First-principles data

| compound | space group | system | functional | energy difference ΔE with respect to the unstrained lattice [meV/atom] | uniaxial stress σ (positive in tension) [GPa] |
|---|---|---|---|---|---|
| tetragonal niobium oxide (NbO2) | I41/a | under uniaxial strain of -1.6% in the [001] direction | DFT-PBEsol | 2.749 | -4.598 |